DFT results

Task: estimate the HSE06 result for double perovskite barium zinc tungstate.
Answer: computed direct band gap 4.64 eV, bandgap calculated with spin–orbit coupling (SOC) 4.55 eV, crystal density 7.68 g/cm³ and decomposition energy ΔE_d (compound minus competing phases) -4 meV/atom

Q: What does HSE06 give for Li2MgF4 (P4_122)?
A: The computed direct band gap is 10.21 eV.

Task: estimate the r²SCAN result for TaVCoB5 (Cmcm).
Answer: volume per atom 8 Å³/atom

Task: estimate the r²SCAN result for CsNiI3 (P6_3/mmc).
Answer: formation energy from the elements -0.9 eV/atom

Q: What does HSE06 give for LiVN2 (P4_12_12)?
A: The computed direct band gap is 1.84 eV.

Q: What does r²SCAN give for Ba3Mn4Pb2Bi2 (I4/mmm)?
A: The volume per atom is 31 Å³/atom.

Task: estimate the HSE06 result for MgBeH4 (Cmcm).
Answer: computed direct band gap 4.64 eV

Q: What does HSE06 give for Be2BrCl3 (Pc)?
A: The computed E_g is 7.4 eV.

Task: estimate the HSE06 result for MgThSnBr8 (I-4).
Answer: computed E_g 4.0 eV

Task: estimate the r²SCAN result for Mg3OsH6 (P6_3/mmc).
Answer: crystal density 4.30 g/cm³, decomposition energy ΔE_d (compound minus competing phases) 117 meV/atom and cohesive energy (E_coh) 2.97 eV/atom

Q: What does r²SCAN give for AgPt3O6 (R-3m)?
A: The crystal density is 9.98 g/cm³, the decomposition energy ΔE_d (compound minus competing phases) is 143 meV/atom, the cohesive energy (E_coh) is 4.11 eV/atom and the electronic DOS g(E_F) is 0.06 per eV per atom.

Task: estimate the r²SCAN result for HfCuSiSb (P4/nmm).
Answer: formation energy from the elements -0.3 eV/atom

Task: estimate the r²SCAN+rVV10 result for FeNbTe3 (P2_1/m).
Answer: computed direct band gap 0.16 eV

Q: What does r²SCAN, by a search for non-collinear orders give for SrCoOS (P6_3mc)?
A: The total magnetic moment allowing for noncollinear order is 0.00 μB per formula unit.

Task: estimate the HSE06 result for La4N2Te3 (Pnnm).
Answer: total magnetic moment per atom 0.0 μ_B/atom

Q: What does r²SCAN give for ZnZrF6 (zinc hexafluorozirconate) (R-3)?
A: The volume per atom is 15 Å³/atom.

Q: What does r²SCAN+rVV10 give for Tl2GeTe3 (P21/c)?
A: The K_0 is 23 GPa.

Task: estimate the r²SCAN result for U2TaN3 (P63/mmc).
Answer: crystal density 14.77 g/cm³, decomposition energy ΔE_d (compound minus competing phases) 75 meV/atom, cohesive energy (E_coh) 6.96 eV/atom and electronic DOS g(E_F) 0.41 per eV per atom

Q: What does HSE06 give for CuAlSnSe4 (I-4)?
A: The computed E_g is 1.6 eV.
Experimentally, CuAlSnSe4 (tetragonal) has a band gap of 1.9 eV.

Q: What does r²SCAN+U give for RuVO4 (I41md)?
A: The maximum local magnetic moment is 0.97 Bohr magnetons, the net magnetization is 0.20 T, the magnitude of the spin polarization at the Fermi level is 46 % and the energy advantage of parallel spin alignment over the best alternative arrangement is -44 meV per magnetic atom.

Task: estimate the r²SCAN result for Sr2Cu3Au (P6/mmm).
Answer: volume per atom 23 Å³/atom

Task: estimate the r²SCAN+U+rVV10 result for CuCoI3 (P6_3).
Answer: computed E_g 1.2 eV

Q: What does r²SCAN+rVV10 give for Ba2As (Pnma)?
A: The crystal density is 5.33 g/cm³, the decomposition energy ΔE_d (compound minus competing phases) is 65 meV/atom and the electronic DOS g(E_F) is 0.12 per eV per atom.

Task: estimate the r²SCAN+U result for Na2Mn2GaO4F (R-3m).
Answer: formation energy from the elements -2.2 eV/atom

Q: What does GW (G0W0@r²SCAN) give for Lu2CdTe4 (Fd-3m) (start: r²SCAN)?
A: The computed E_g is 1.1 eV.

Q: What does a fit to the RPA's screening (on r²SCAN's bands) give for Li3AlP2 (Ibam)?
A: The range-separation parameter is 1.17 Å⁻¹.

Q: What does GGA-PBE give for MoSi2-type FeAl2 (I4/mmm)?
A: The K_0 is 149 GPa.

Q: What does r²SCAN+rVV10 give for Cu3W2Cl9 (P1)?
A: The formation energy from the elements is -0.8 eV/atom.

Task: estimate the HSE06 result for La3LuO4Cl4 (I4mm).
Answer: formation energy from the elements -3.3 eV/atom

Q: What does r²SCAN give for LiGdCu2Sb2 (P-3m1) (remark: the magnetic order is undecided)?
A: The maximum local magnetic moment is 7.07 Bohr magnetons, the net magnetization is 0.69 T, the magnitude of the spin polarization at the Fermi level is 60 % and the energy advantage of parallel spin alignment over the best alternative arrangement is 3 meV per magnetic atom.

Task: estimate the r²SCAN+D4 result for (C2H3N3)2(I2) (P-1).
Answer: formation energy from the elements 0.0 eV/atom

Q: What does r²SCAN give for MgS (magnesium sulfide) (F-43m)?
A: The crystal density is 2.06 g/cm³, the decomposition energy ΔE_d (compound minus competing phases) is 31 meV/atom and the cohesive energy (E_coh) is 3.98 eV/atom.
In the lab, MgS (Fm-3m) shows a cohesive energy of 4 eV per atom (from formation heats). In the lab, MgS (cubic, Fm-3m) shows a density of 2.68 g/cm³ (298 K).